Calculated properties

PBEsol predicts that ordered Sn0.25Ge0.25Si0.5O2 [No. 47] has a lattice parameter along the a axis of 2.869 angstrom, a b-axis lattice constant of 6.231 angstrom, a lattice parameter c of 6.300 angstrom, a density of 5.536 g/cm^3 and a mean nearest-neighbour distance of 1.834 angstrom.

SevenNet-l3i5+D3(BJ) (machine-learned potential) predicts that HfZr2TiO8 [Pmm2] (at 2.5 GPa) has an atomic volume of 10.8 Å³ per atom.

BLYP gives a two-dimensional (2D) nanosheet of ordered In0.5Ga0.5S0.5Se0.5 a calculated VBM–CBM gap of 1.16 eV.

PBE gives FeAgS2O8 [No. 12] a net magnetization of 0.42 μ_B/atom.

r2SCAN gives a sheet of WSe2 (+0.5% biaxial strain in its plane) (remark: without LO-TO splitting) an ω_max(Γ) of 306 cm^-1.

PBE gives rock-salt barium monoselenide [No. 225] (-0.75% biaxial strain parallel to (001)) a total energy per atom referenced to zero strain of 1.419 meV atom⁻¹ and an avg. in-plane stress (+ = tension) of -0.705 GPa.

r2SCAN+SOC gives ordered Hf0.75Ti0.25C [No. 123] a calculated VBM–CBM gap of 0.00 eV.

PBEsol predicts that PtPdCo2 [C2/m] has a density of 13.48 g/cm^3, a mean nearest-neighbour distance of 2.604 angstrom, a lattice parameter along the a axis of 8.603 angstrom, a b-axis lattice constant of 2.652 angstrom, a lattice parameter c of 4.601 angstrom and a conventional unit cell angle β of 100.2 degrees.

PBE predicts that MoZrHf2N4 [No. 156] has a calculated VBM–CBM gap of 0.00 eV.

PBE+U predicts that TiGdSb3 [No. 57] has a maximum local spin moment of 6.920 Bohr magnetons.

PBE+D2 gives MoSTe [No. 160] (P = 2 GPa) an average electron effective mass of 0.59 m_0.

BLYP+D3 predicts that Zn5C2Te [P-62m] has an enthalpy of formation of 0.26 eV/atom.